Calculated properties

GGA-PBEsol gives a slab cut parallel to the (11-20) plane of PdAu (t_film ≈ 7 Å, surface ∥ parent {110}_cubic, outermost Pd → Ni) (remark: doubtful) a density of states N(E) averaged over approximately E_F ± 0.2 eV of 0.909 states/eV per atom.